Computed values

- 2H-AlN, Si–Mg complex (Si_Al–Mg_Al), charge state 0: r²SCAN (remark: such values missed their lab check) initial-state chemical shift of the nitrogen 1s binding energy for one atom 1.1 Å from the centre of the defect, referenced to the perfect lattice 0.14 eV, initial-state N 1s core-level binding-energy shift relative to the perfect crystal, averaged over 2 atoms 2.4 Å from the defect center 0.79 eV, initial-state ΔE_B(N 1s), defective minus perfect crystal, for a single atom 2.6 Å from the defect centre (lower signed value of 2 site types there) -0.77 eV, N 1s BE(defective) − BE(pristine), initial state only, single atom, higher-valued of 2 kinds of site at 2.6 Å from the defect centre -0.64 eV, initial-state chemical shift of the nitrogen 1s binding energy for one atom 3.2 Å from the centre of the defect, referenced to the perfect lattice 0.75 eV, initial-state ΔE_B(N 1s), defective minus perfect crystal, for a single atom 3.4 Å from the defect centre (lower signed value of 2 site types there) -0.77 eV
- α-GaN, F–In complex (F_i–In_Ga), charge state -1: r²SCAN (remark: such values missed their lab check) initial-state N 1s core-level binding-energy shift relative to the perfect crystal, averaged over 2 atoms 1.9 Å from the defect center -0.90 eV, initial-state chemical shift of the nitrogen 1s binding energy for one atom 2.6 Å from the centre of the defect, referenced to the perfect lattice -0.72 eV, initial-state ΔE_B(N 1s), defective minus perfect crystal, for a single atom 2.9 Å from the defect centre (lower signed value of 2 site types there) -0.66 eV, N 1s BE(defective) − BE(pristine), initial state only, single atom, higher-valued of 2 kinds of site at 2.9 Å from the defect centre -0.45 eV, initial-state chemical shift of the nitrogen 1s binding energy for one atom 3.1 Å from the centre of the defect, referenced to the perfect lattice -0.44 eV, initial-state N 1s core-level binding-energy shift relative to the perfect crystal, averaged over 2 atoms 3.5 Å from the defect center -0.75 eV